Q: What does r2SCAN give for Ru (space group Fm-3m) (under a constant hydrostatic tension of 2 GPa, in tension along [111], other stresses relaxed, stress and strain counted from the hydrostatic state) (remark: past the first instability in r2SCAN)?
A: The true tensile stress (at 5% tensile strain) is 25.4 GPa, the true tensile stress (at 7.5% tensile strain) is 34.7 GPa, the true tensile stress (at 10% tensile strain) is 41.6 GPa, the true tensile stress (at 12.5% tensile strain) is 46.4 GPa, the true tensile stress (at 15% tensile strain) is 49.2 GPa and the true tensile stress (at 17.5% tensile strain) is 50.3 GPa.